## interface of InAs with In₀.₁₈₇₅Al₀.₈₁₂₅As₀.₁₈₇₅Sb₀.₈₁₂₅, (001) orientation, at the in-plane lattice constant of In₀.₈₇₅Al₀.₁₂₅As
HSE06 with spin–orbit coupling results
electron barrier from the first layer into the second: 1.29 eV
hole barrier from the first layer into the second: -0.257 eV
calculated first layer's gap: 0.308 eV
calculated second layer's gap: 1.35 eV